First-principles data

We ran DFT-PBEsol on monoclinic ordered Na₀.₅Li₀.₅Pd₃ [#12] ((001) in-plane biaxial strain of +1%) and found that its atomic volume is 14.8 Å³/atom.

We ran PET-MAD-S 1.6 (machine-learned potential) on trigonal N₂NbZr [#156] and found that its atomic volume is 14.4 Å³/atom.